First-principles data

| formula | space group | case | theory | remark | result |
|---|---|---|---|---|---|
| Ni₃IrZr₂Si₄ | P4̄m2 | substitutional Hf on the Zr site, 1/8 substitution | r2SCAN | - | lattice constant a 3.838 Å; c 9.452 Å; average distance from the impurity site to the 17 nearest atoms 3.009 Å; change in cell volume per atom -0.184 % |
| SnNiRhLaSb | Cmme | substitutional In on the Sb site, 1/6 substitution | r2SCAN | - | lattice constant a 6.274 Å; cell length b 6.282 Å; c 10.52 Å; average distance from the impurity site to the 5 nearest atoms 2.667 Å; change in cell volume per atom 0.338 % |
| Ge2Sb4S3Te5 | Cm | Cu substituting for Ge (site 2 of 2), 1 in 6 | r2SCAN+rVV10 | - | lattice constant a 7.101 Å; cell length b 4.108 Å; c 26.71 Å; average distance from the impurity site to the 6 nearest atoms 3.109 Å; change in cell volume per atom -1.022 % |
| BiPd₉Fe₂ | P4/mmm | - | r2SCAN | - | lattice constant a 3.953 Å; c 11.79 Å |
| Hf3Au5 | P4/mmm | - | r2SCAN | - | lattice constant a 3.523 Å; c 12.01 Å |
| ordered GaSe₀.₅S₀.₅ | R3m | substitutional I on the Se site, 1/7 substitution | r2SCAN+D3(BJ) | - | lattice constant a 3.687 Å; c 23.73 Å; average distance from the impurity site to the 3 nearest atoms 2.758 Å; change in cell volume per atom 1.438 % |
| 2H-MoSe₂ | P6₃/mmc | substitutional Co on the Mo site, 1/8 substitution | r2SCAN+rVV10 | - | lattice constant a 3.315 Å; c 13.02 Å; average distance from the impurity site to the 6 nearest atoms 2.476 Å; change in cell volume per atom -0.061 % |
| In5P3S3 | Pm | Tl substituting for In (next to 1 P and 3 S), 1 in 15 | r2SCAN | - | lattice constant a 4.109 Å; cell length b 12.30 Å; c 5.848 Å; average distance from the impurity site to the 4 nearest atoms 2.587 Å; change in cell volume per atom 0.420 % |
| Sn₂CuAu | P3m1 | - | r2SCAN | - | lattice constant a 4.255 Å; c 21.11 Å |
| Ti₆ZrGe₄ | C2/m | - | r2SCAN | - | lattice constant a 9.455 Å; cell length b 5.460 Å; c 7.721 Å |
| ZnCo₃ | P4/mmm | - | PBEsol | - | lattice constant a 2.520 Å; c 6.906 Å |
| KLiSO4 | P63 | P substituting for O (2-fold site), 1 in 24 | r2SCAN | - | lattice constant a 5.186 Å; c 8.997 Å; average distance from the dopant site to its nearest neighbor 2.057 Å; change in cell volume per atom 6.398 % |
| MnMgCs₂Cl₆ | I4/mmm | substitutional Te on the Cl site, 1/18 substitution | r2SCAN | doubtful: the run may have ended in a false, metastable or unconverged electronic or spin state | lattice constant a 7.234 Å; c 10.41 Å; average distance from the impurity site to the 2 nearest atoms 2.824 Å; change in cell volume per atom 3.029 % |
| Pt₂TaS₂Se₄ | Cm | - | r2SCAN+D3(BJ) | - | lattice constant a 12.95 Å; cell length b 3.582 Å; c 8.313 Å |
| CdC₂O₄ | P2₁/c | substitutional Si on the C site, Si doping level: 25% | HSE06 | - | lattice constant a 5.753 Å; cell length b 5.846 Å; c 6.120 Å; average distance from the impurity site to the 2 nearest atoms 1.581 Å; change in cell volume per atom 4.165 % |
| Ga₂Au₈Mg | C2/m | - | PBEsol | - | lattice constant a 14.99 Å; cell length b 3.974 Å; c 6.568 Å; ρ 15.64 g/cm^3; mean nearest-neighbour distance 2.723 Å; interaxial angle β in the conventional cell 109.3 deg |